AlH3I on the θ-CuAl2(101) surface terminated by Al and Cu; rev-vdW-DF2; shortest bond from adsorbate Al to surface Cu: 2.46 Å; shortest bond from adsorbate Al to surface Al: 2.78 Å; shortest bond from adsorbate H to surface Cu: 1.67 Å; shortest bond from adsorbate H to surface Al: 1.79 Å; shortest bond from adsorbate I to surface Al: 2.90 Å; longest Al-H bond length within the adsorbate: 2.01 Å